r2SCAN on HSE06 geometries run on α-quartz SiO₂ [P3₂21], bismuth on the silicon site, q = 0, S = 1/2, approximately C1 symmetry finished: spin population summed over all Bi atoms = 0.22 electrons, spin population summed over all O atoms = 0.77 electrons, spin population summed over all Si atoms = 0.01 electrons